r2SCAN meta-GGA gives monoclinic Zn4AuCu (space group C2/m) a worst-axis ρ_0λ of 9.92 ×10⁻¹⁶ Ω m². r2SCAN meta-GGA predicts that BaCrN2 (space group Cmce) has a worst-axis ρ_0λ of 796 ×10⁻¹⁶ Ω m². r2SCAN meta-GGA predicts that monoclinic Zn11AgY (space group C2/m) has a worst-axis ρ_0λ of 17.0 ×10⁻¹⁶ Ω m². r2SCAN meta-GGA predicts that monoclinic Al4Au2Hf3 (space group C2/m) has a worst-axis ρ_0λ of 27.0 ×10⁻¹⁶ Ω m². r2SCAN meta-GGA gives monoclinic Zn2Rh3Sc2 (space group C2/m) a worst-axis ρ_0λ of 19.6 ×10⁻¹⁶ Ω m². r2SCAN meta-GGA gives Ba3Au2Zn2 (space group Immm) a worst-axis ρ_0λ of 31.2 ×10⁻¹⁶ Ω m². r2SCAN meta-GGA predicts that trigonal AuCu2Sc3 (space group P-3m1) has a worst-axis ρ_0λ of 13.1 ×10⁻¹⁶ Ω m². r2SCAN meta-GGA gives monoclinic Y2CF (space group P2/m) a worst-axis ρ_0λ of 299 ×10⁻¹⁶ Ω m².